Computed values

formula	symmetry	system	functional	remark	result	experiment
InTe	P63/mmc	-	derived from AMSET without the carriers' screening of phonons (r²SCAN's bands fitted to HSE06's, with spin-orbit coupling), and from the phonons' Boltzmann equation (r²SCAN+rVV10)	-	peak figure of merit with electrons at 600 K for the lattice scaled from 300 K 0.459	-
breyite (CaSiO3)	P-1	-	r²SCAN	-	electronic permittivity 2.80; lowest optical vibration 80 cm⁻¹; highest vibration at Γ, with the longitudinal shift 1103 cm⁻¹; polar coupling factor 1/ε∞ − 1/ε0 0.241	-
CuNb2Te4	Pm	-	r²SCAN+rVV10	-	shear modulus 34 GPa; Young's modulus 87 GPa	-
SiS2	P21/c	-	a photodiode's simulation (drift-diffusion, with HSE06's gap and AMSET on r²SCAN's bands)	-	photodiode bandwidth 6.62 GHz; bandwidth-efficiency product 6.62 GHz; saturation current density 397.5 A/cm²; quantum efficiency at 213 nm 100 %	-
ZrTi3N4	Pm-3m	-	linear response in r²SCAN	-	electron-phonon coupling λ 0.90	-
Pa3B2C4	Immm	-	r²SCAN	-	energy of formation -0.6 eV per atom	-
Ti6C2N	P42/mnm	-	r²SCAN	-	bulk modulus 202 GPa	-
Cd3GaO4	I-42m	-	r²SCAN	-	phonon-limited resistivity at 300 K along the best direction in r2SCAN, with any correction for spin-orbit coupling 26.54 μΩ cm	-
Mg3Al2Se6	R3	-	HSE06	-	lattice thermal conductivity in its best direction at 300 K by the Boltzmann equation in HSE06 4.55 W/(m K)	-
Sc3As2S	C2/m	-	r²SCAN+rVV10	-	shear modulus 67 GPa; Young's modulus 164 GPa	-
InAl4Sb5	Imm2	-	strained cells' stresses (r²SCAN+rVV10)	-	longitudinal modulus, as AMSET was given it 95 GPa	-
Co2As2O5	P-1	-	Boltzmann equation in r²SCAN+U	without scattering by spins	ratio of the best direction's lattice thermal conductivity to the worst's at 300 K by the Boltzmann equation in r2SCAN+U 2.27; lattice thermal conductivity in r2SCAN+U at 300 K in the worst direction 1.27 W/(m K); mean lattice thermal conductivity at 300 K by the Boltzmann equation in r2SCAN+U 2.11 W/(m K)	-
K6CoS4	P63mc	-	r²SCAN	-	volume 29 Å³ per atom	-
CsCl-type DyCd	-	-	phonons alone in r²SCAN, at 300 K	-	mean free path of electrons at 300 K in r2SCAN 3.7 nm	-
NbMo4	R-3m	(10-10) surface	r²SCAN	-	surface energy 3.1 J/m²	-
MnPd2	Pnma	-	r²SCAN	-	density 9.96 g/cm³; energy above competing phases -13 meV/atom; cohesive energy 4.26 eV/atom; states at Fermi level 0.20 per eV per atom	-
In3AsSe2S	Cm	-	r²SCAN+rVV10	-	shear modulus 16 GPa; Young's modulus 42 GPa	-
bixbyite Sc2O3	-	-	G₀W₀@r²SCAN	-	calculated least direct gap by G0W0, before the exciton 6.49 eV	-
In2Ti2O7	Fd-3m	-	r²SCANh	-	calculated least direct gap 2.10 eV; density 5.97 g/cm³; energy above competing phases 111 meV/atom	-
TaBO4	I41/amd	-	r²SCAN	-	density 8.00 g/cm³; energy above competing phases -68 meV/atom; cohesive energy 7.18 eV/atom	density = 7.86 g/cm³ (behierite)
pyrite-type MgTe2	-	-	HSE06	-	energy of formation -0.7 eV per atom	-
Gd3CuO6	P-1	(110) surface	r²SCAN+U	-	surface energy 1.1 J/m²	-
α-Sr2VO4	I4/mmm	u: 3.1, j: 0.48, bands: r2scan, kelvin: 600	r²SCAN+DMFT on the frontier bands at 600 K with U = 3.1 eV and J = 0.48 eV, paramagnetic	-	paramagnet's lasting local moment along one axis by DMFT on the frontier bands 0.6 μB	-
Ta2NiB2	P4/mbm	-	r²SCAN	-	net moment 0.0 μB per atom	-